{"formula": "tetragonal ZrIn2 intermetallic", "sg": "#141", "xc": "r2SCAN", "incompressibility [GPa]": 91}
{"formula": "ZrNi4Al8", "sg": "I4/mmm", "xc": "r2SCAN", "unscreened Drude ħω_p [eV]": 4.05, "lowest unscreened intraband plasma energy over electric-field directions [eV]": 3.97, "lowest bulk plasmon energy [eV]": 18.07, "LSPR quality factor −ε′/ε″ (λ = 633 nm)": 0.10, "solar absorptance α_s (opaque) [%]": 41, "daylight transmission at 10 nm thickness [%]": 27}